We ran RPBE on atomic F adsorbed on bare TiN(111), ending in Ti (1.08/nm² coverage) (remark: the slab's magnetism is unchecked) and found that its shortest bond from adsorbate F to surface Ti is 2.18 angstrom.

When SF4 on clean C54-TiSi2(001) (coverage 0.64 per nm², reacted: split into S (on Si and Ti), 3 × F (on Ti) and F (on Si and Ti), 4 S-F bonds opened) is calculated with rev-vdW-DF2 (remark: the thin slab distorts; the surface is metastable, as it has a lower form), the shortest bond from adsorbate F to surface Ti is 1.80 angstrom.